gas-phase dissociation NbF5(NCMe) → NbF5 + MeCN, NCMe: acetonitrile | B2GP-PLYP-D3(BJ)//ωB97X-D3(BJ) (remark: not checked against measurements) | D_0 0.91 eV